Compound	Case	Functional	Remark	Result
thermal ALD of NiSi on Ni/Si-terminated NiSi(111) from NiCp2, then SiH2I2	doses: 10 Pa for 2 s then 100 Pa for 10 s, with 5 s purges	a mean-field microkinetic model on rev-vdW-DF2 (worse than guessing on published processes)	this model missed its lab check; the model has no sink for the precursor's carbon, so any that stays limits growth; some by-products' volatility is assumed; no growth of NiSi, with solid C favoured; that may be false, as this functional puts deposition too far uphill	net growth per cycle (GPC) of Ni at 300 °C 0.00 atoms/nm²; net growth per cycle (GPC) of Si at 300 °C 0.054 atoms/nm²
Ni₂Si growth by thermal ALD from successive pulses of Ni(CO)₄, SiCl₄ and H₂ on a δ-Ni₂Si(100) substrate with Ni termination (cell axes b < a < c)	doses: 10 Pa for 2 s then 100 Pa for 10 s then 100 Pa for 10 s, with 5 s purges	a mean-field microkinetic model on RPBE//rev-vdW-DF2 (worse than guessing on published processes)	this model missed its lab check; growth from the precursor alone may be false; the model has no sink for the precursor's carbon, so any that stays limits growth; unlimited, CVD-like growth from an endless supply of gas, off the film's composition	net growth per cycle (GPC) of Ni at 100 °C 59 atoms/nm²; net growth per cycle (GPC) of Si at 100 °C 0.00 atoms/nm²; net growth per cycle (GPC) of Ni at 200 °C 1700 atoms/nm²; net growth per cycle (GPC) of Si at 200 °C 0.00 atoms/nm²
thermal Ni ALD on Ni(111) with CpNiNO dosed before H₂	doses: 10 Pa for 2 s then 100 Pa for 10 s, with 5 s purges	a mean-field microkinetic model on rev-vdW-DF2 (worse than guessing on published processes)	this model missed its lab check; may miss an oxide, with no Hubbard U; the model has no sink for the precursor's carbon, so any that stays limits growth; no growth of Ni; that may be false, as this functional puts deposition too far uphill	net growth per cycle (GPC) of Ni at 200 °C 0.035 atoms/nm²